{"formula": "YPd2Sn", "sg": "Fm-3m", "xc": "r2SCAN, for the best-conducting or the mean polarisation", "lowest plasmon excitation energy (polarization-averaged or polarized along the best-conducting direction) [eV]": 12.77}
{"formula": "SrPdN", "sg": "P4₂/mmc", "xc": "r2SCAN, for the best-conducting or the mean polarisation", "lowest plasmon excitation energy (polarization-averaged or polarized along the best-conducting direction) [eV]": 12.05}
{"formula": "Sr₆PdPt", "sg": "P312", "case": "wavelength: 633, thickness: 10", "xc": "PBE, for the best-conducting or the mean polarisation", "lowest plasmon excitation energy (polarization-averaged or polarized along the best-conducting direction) [eV]": 6.19}
{"formula": "Sn₂SbTe", "sg": "P4/mmm", "case": "wavelength: 633, thickness: 10", "xc": "PBEsol, for the best-conducting or the mean polarisation", "lowest plasmon excitation energy (polarization-averaged or polarized along the best-conducting direction) [eV]": 14.60}
{"formula": "Mg₅Ti₂Si₂C", "sg": "P3̄m1", "xc": "r2SCAN, for the best-conducting or the mean polarisation", "lowest plasmon excitation energy (polarization-averaged or polarized along the best-conducting direction) [eV]": 14.40}
{"formula": "MgHg₂", "sg": "I4/mmm", "xc": "r2SCAN, for the best-conducting or the mean polarisation", "lowest plasmon excitation energy (polarization-averaged or polarized along the best-conducting direction) [eV]": 7.88}
{"formula": "CaTaN₂", "sg": "P6₃/mmc", "xc": "r2SCAN+rVV10, for the best-conducting or the mean polarisation", "lowest plasmon excitation energy (polarization-averaged or polarized along the best-conducting direction) [eV]": 1.11}
{"formula": "TaWAs₄", "sg": "Cm", "xc": "r2SCAN, for the best-conducting or the mean polarisation", "lowest plasmon excitation energy (polarization-averaged or polarized along the best-conducting direction) [eV]": 21.68}
{"formula": "CrB-type scandium monosilicide", "xc": "r2SCAN+rVV10, for the best-conducting or the mean polarisation", "lowest plasmon excitation energy (polarization-averaged or polarized along the best-conducting direction) [eV]": 16.38}
{"formula": "Y₅Se₄", "sg": "I4/m", "case": "wavelength: 633, thickness: 10", "xc": "PBEsol, for the best-conducting or the mean polarisation", "lowest plasmon excitation energy (polarization-averaged or polarized along the best-conducting direction) [eV]": 15.08}
{"formula": "KNi₂Se₂", "sg": "I4/mmm", "xc": "r2SCAN+rVV10, for the best-conducting or the mean polarisation", "lowest plasmon excitation energy (polarization-averaged or polarized along the best-conducting direction) [eV]": 2.90}
{"formula": "BaRhSn3", "sg": "I4mm", "xc": "r2SCAN, for the best-conducting or the mean polarisation", "lowest plasmon excitation energy (polarization-averaged or polarized along the best-conducting direction) [eV]": 12.43}
{"formula": "Na₄Mg₃Te", "sg": "P321", "xc": "r2SCAN, for the best-conducting or the mean polarisation", "lowest plasmon excitation energy (polarization-averaged or polarized along the best-conducting direction) [eV]": 3.82}
{"formula": "Rb₂Hg₃PbBi₄", "sg": "P4mm", "xc": "r2SCAN, for the best-conducting or the mean polarisation", "remark": "above a zero of ε1 at 2.08 eV that is too damped to count", "lowest plasmon excitation energy (polarization-averaged or polarized along the best-conducting direction) [eV]": 10.12}
{"formula": "LuIr₂B₂", "sg": "I4/mmm", "case": "wavelength: 633, thickness: 10", "xc": "PBEsol, for the best-conducting or the mean polarisation", "remark": "above a zero of ε1 at 2.86 eV that is too damped to count", "lowest plasmon excitation energy (polarization-averaged or polarized along the best-conducting direction) [eV]": 17.61}
{"formula": "KCo₂P₂", "sg": "I4/mmm", "case": "wavelength: 633, thickness: 10", "xc": "r2SCAN, for the best-conducting or the mean polarisation", "lowest plasmon excitation energy (polarization-averaged or polarized along the best-conducting direction) [eV]": 14.94}
{"formula": "Sr2Mg2Hg", "sg": "Immm", "xc": "r2SCAN, for the best-conducting or the mean polarisation", "lowest plasmon excitation energy (polarization-averaged or polarized along the best-conducting direction) [eV]": 8.93}
{"formula": "Ca4Mg3Hg", "sg": "Im-3m", "xc": "r2SCAN, for the best-conducting or the mean polarisation", "lowest plasmon excitation energy (polarization-averaged or polarized along the best-conducting direction) [eV]": 9.66}
{"formula": "Ag2Nb3TeS6", "sg": "Amm2", "xc": "r2SCAN, for the best-conducting or the mean polarisation", "lowest plasmon excitation energy (polarization-averaged or polarized along the best-conducting direction) [eV]": 0.71}
{"formula": "Sb₅Te₄", "sg": "C2/m", "case": "wavelength: 633, thickness: 10", "xc": "PBEsol, for the best-conducting or the mean polarisation", "remark": "above a zero of ε1 at 1.34 eV that is too damped to count", "lowest plasmon excitation energy (polarization-averaged or polarized along the best-conducting direction) [eV]": 16.23}
{"formula": "MgGa₂", "sg": "I4₁/amd", "xc": "r2SCAN, for the best-conducting or the mean polarisation", "lowest plasmon excitation energy (polarization-averaged or polarized along the best-conducting direction) [eV]": 13.77}
{"formula": "Li₂Mg₂In", "sg": "R3̄m", "xc": "r2SCAN, for the best-conducting or the mean polarisation", "lowest plasmon excitation energy (polarization-averaged or polarized along the best-conducting direction) [eV]": 11.15}
{"formula": "Li5Ni3N3", "sg": "P-62m", "case": "wavelength: 633, thickness: 10", "xc": "PBE, for the best-conducting or the mean polarisation", "lowest plasmon excitation energy (polarization-averaged or polarized along the best-conducting direction) [eV]": 4.07}
{"formula": "PdGa₂", "sg": "Fm3̄m", "xc": "r2SCAN, for the best-conducting or the mean polarisation", "lowest plasmon excitation energy (polarization-averaged or polarized along the best-conducting direction) [eV]": 14.52}
{"formula": "ZrNiAl", "sg": "P6̄2m", "case": "wavelength: 633, thickness: 10", "xc": "r2SCAN, for the best-conducting or the mean polarisation", "lowest plasmon excitation energy (polarization-averaged or polarized along the best-conducting direction) [eV]": 16.93}
{"formula": "D022 TaPd3", "sg": "I4/mmm", "xc": "r2SCAN, for the best-conducting or the mean polarisation", "remark": "above a zero of ε1 at 0.79 eV that is too damped to count", "lowest plasmon excitation energy (polarization-averaged or polarized along the best-conducting direction) [eV]": 9.96}
{"formula": "Mo₂In₇C", "sg": "P3̄m1", "xc": "r2SCAN, for the best-conducting or the mean polarisation", "lowest plasmon excitation energy (polarization-averaged or polarized along the best-conducting direction) [eV]": 12.57}
{"formula": "Mg₄AuHg", "sg": "Pmc2₁", "xc": "r2SCAN, for the best-conducting or the mean polarisation", "lowest plasmon excitation energy (polarization-averaged or polarized along the best-conducting direction) [eV]": 10.57}
{"formula": "1T'-tantalum(IV) telluride", "xc": "r2SCAN+rVV10, for the best-conducting or the mean polarisation", "lowest plasmon excitation energy (polarization-averaged or polarized along the best-conducting direction) [eV]": 19.52}
{"formula": "thorium monotelluride", "sg": "Fm3̄m", "xc": "r2SCAN, for the best-conducting or the mean polarisation", "lowest plasmon excitation energy (polarization-averaged or polarized along the best-conducting direction) [eV]": 11.70}
{"formula": "ordered Ba₀.₅Sr₀.₅Al₂", "sg": "F4̄3m", "case": "wavelength: 633, thickness: 10", "xc": "PBE, for the best-conducting or the mean polarisation", "lowest plasmon excitation energy (polarization-averaged or polarized along the best-conducting direction) [eV]": 11.15}
{"formula": "NaCa", "sg": "Pm-3m", "xc": "r2SCAN, for the best-conducting or the mean polarisation", "lowest plasmon excitation energy (polarization-averaged or polarized along the best-conducting direction) [eV]": 7.30}